At the r2SCAN level, LaY2BiTa2O12 in C2/c, monoclinic shows an ε_elec from r2SCAN of 4.57.

At the r²SCAN+rVV10 level, Pmc21 AlGaN2(100) [wurtzite (11-20)] on P4/nmm BiOF(001) shows an interfacial work of separation of 2.12 J/m², a minimum distance across the interface d_min of 1.81 angstrom and a dipole-induced potential shift at the interface of 0.963 eV.